r2SCAN+SOC run on LaAlSi2 (space group P-3m1), (11-20) surface, 4.2 Å film finished: density of states within about 0.2 eV of the Fermi energy = 0.462 states/eV per atom
r2SCAN meta-GGA run on Sc4RuZnGa2 (space group R-3m), (10-10) surface, 4.0 Å film finished: density of states within about 0.2 eV of the Fermi energy = 0.884 states/eV per atom
r2SCAN meta-GGA run on YTi2Ir2, (100)-cut slab, around 8 Å in thickness, indices relative to the ordered structure's axes, outermost Ir exchanged for Pt finished: density of states within about 0.2 eV of the Fermi energy = 0.864 states/eV per atom, spin polarisation near the Fermi level = 7.17 %, maximum spin magnetic moment on a single atom = 0.815 μB
GGA-PBEsol run on FeNi2 (space group Cmcm), (001) surface, 8.7 Å film finished: density of states within about 0.2 eV of the Fermi energy = 0.937 states/eV per atom, spin polarisation near the Fermi level = -61.21 %, maximum spin magnetic moment on a single atom = 3.020 μB
HSE06 hybrid DFT run on La3Ag2Zn, (110)-cut slab, t_film ≈ 11 Å, surface ∥ parent {110}_cubic finished: density of states within about 0.2 eV of the Fermi energy = 0.816 states/eV per atom
v2-sregTM run on (11-20)-oriented PdNiCu2 surface (space group R-3m), slab thickness = 5.2 Å finished: density of states within about 0.2 eV of the Fermi energy = 0.740 states/eV per atom, spin polarisation near the Fermi level = -52.57 %, maximum spin magnetic moment on a single atom = 0.664 μB
DFT-LDA run on gallium antimonide, (100)-cut slab, thickness of about 14 Å, with substitution of the outermost Sb by Bi finished: density of states within about 0.2 eV of the Fermi energy = 0.446 states/eV per atom
vdW-DF-C09 run on (100)-oriented ScGeO surface (space group P4/nmm), slab thickness = 5.5 Å (remark: doubtful) finished: density of states within about 0.2 eV of the Fermi energy = 0.241 states/eV per atom
rev-vdW-DF2 run on (10-11)-oriented Ni2CuAl4 surface (space group R-3m), slab thickness = 10.4 Å finished: density of states within about 0.2 eV of the Fermi energy = 0.466 states/eV per atom
r2SCAN meta-GGA run on LaIrAl (space group P-62m), (10-10) surface, 12.2 Å film finished: density of states within about 0.2 eV of the Fermi energy = 0.672 states/eV per atom
DFT-LDA run on (001)-oriented TiPSe surface (space group Immm), slab thickness = 12.0 Å finished: density of states within about 0.2 eV of the Fermi energy = 0.465 states/eV per atom
HSE06 hybrid DFT run on (110)-oriented Fe5Pt2PdNi2 surface (space group Pmmm), slab thickness = 4.3 Å (remark: doubtful: the cells may be in different spin or electronic states, so their differences needn't come from the stated change) finished: density of states within about 0.2 eV of the Fermi energy = 0.321 states/eV per atom, spin polarisation near the Fermi level = -23.92 %, maximum spin magnetic moment on a single atom = 3.470 μB
MS1 run on (110)-oriented Mg2RhAu surface (space group Fm-3m), slab thickness = 4.5 Å finished: density of states within about 0.2 eV of the Fermi energy = 0.336 states/eV per atom
GGA-PBEsol run on Sc5RhAu4 (space group P4/mmm) finished: density of states within about 0.2 eV of the Fermi energy = 0.736 states/eV per atom
HISS run on (10-10)-oriented Ta2Co3Si surface (space group P63/mmc), slab thickness = 12.5 Å finished: density of states within about 0.2 eV of the Fermi energy = 0.514 states/eV per atom
AM05 run on (11-20)-oriented MgTi2C surface (space group R-3m), slab thickness = 6.1 Å finished: density of states within about 0.2 eV of the Fermi energy = 1.017 states/eV per atom